First-principles data

| compound | case | method | remark | transition-state energy relative to the gas-phase molecule and pristine glass [eV] | ΔE‡ relative to the molecule's lowest minimum beside the bond [eV] |
|---|---|---|---|---|---|
| amorphous SiO₂ with one OH group per six Si atoms (Si₃₆O₇₅H₆ model) | reaction Si-OH + CH3OH → Si-OCH3 + H2O of one molecule with one Si-OH bond, at one 1.62 Å bond picked for a low product, with the attacked Si bonded to 4 O, and the leaving O to 1 H and 1 Si at an angle of 115° to the bond | rev-vdW-DF2 on r2SCAN+rVV10 geometries | barely checked against measurements; the glass is a bond-switching model; probably about 0.2 eV too low, to judge by coupled cluster on molecules | 0.94 | 1.54 |
| amorphous-phase LaAlO₃ | reaction La-O + H2 → La-H + H-O of one molecule with one La-O bond, at one 2.64 Å bond picked as typical, with the attacked La bonded to 7 O, and the leaving O to 2 Al and 1 La at angles of 92° and 113° to the bond | r2SCAN on r2SCAN+rVV10 geometries | barely checked against measurements; a learned potential made the glass; other bonds change too; probably about 0.2 eV too low, to judge by coupled cluster on molecules; the search is unsure in glasses with a metal; the attacked bond doesn't fully break | 2.01 | 1.76 |